According to LDA, Mg5Pd (space group P4/mmm) has a density of states within about 0.2 eV of the Fermi energy of 0.349 states/eV per atom.